{"compound": "the aqueous cleavage of the Zn-O bond of Zn(OH)(H2O)2-OZn(OH)(H2O)2 (a cluster model of an oxide of In, Ga, Zn or Sn, such as IGZO or ITO) by two HF", "system": "3 further explicit waters, etchant at 1 mol/L, its parts already together, a path on which the metal first binds the new group", "method": "PBE0-D3(BJ)/SMD//B3LYP-D4", "remark": "this method missed its lab check; in ωB97M-V/SMD it lies below a neighboring minimum, so is no barrier from that side; includes the metal's uptake of water; the metal may hold too few waters; forms with a further bridge, which can be much lower, were left out", "relative Gibbs energy of TS4 (Zn-O bond breaking, 25 °C, separated reactants set to zero) [kJ/mol]": -30.2}